First-principles data

With HSE06 on r2SCAN geometries, we obtain for Sn on Si's site at the C core of the basal 30° Shockley partial in SiC (P63mc) (4H polytype, Burgers vector 1/3⟨1-100⟩, line along ⟨11-20⟩, glide plane (0001), core structure: glide set, with its core atoms paired along the line, one defect per 12.3 Å of line) (remark: the same calculation in r2SCAN missed its lab check in Si) a defect–dislocation binding energy at EF = EV + 0.46 eV, positive for attraction of 0.78 eV and a defect–dislocation binding energy at EF = EV + 2.39 eV, positive for attraction of 1.09 eV.
With dielectric-dependent r2SCAN hybrid on r2SCAN geometries, we obtain for As on Ga's site at the As core of the 30° Shockley partial in GaAs (F-43m) (Burgers vector 1/6⟨112⟩, line along ⟨110⟩, glide plane (111), core structure: glide set, with its core atoms paired along the line, one defect per 16.0 Å of line) (remark: the same calculation in r2SCAN missed its lab check in Si) a defect–dislocation interaction energy at EF = Eg/2 above the VBM, attraction counted as positive, charge 0 at the core and +1 in bulk of 0.86 eV.